We ran r2SCAN on LaCoPbGeSi in Imm2 and found that its bulk modulus is 86 GPa.